orthorhombic Y2Sc4InGaN8 (Fmm2, #42) by PET-OMat-S (machine-learned potential) → bulk modulus 158 GPa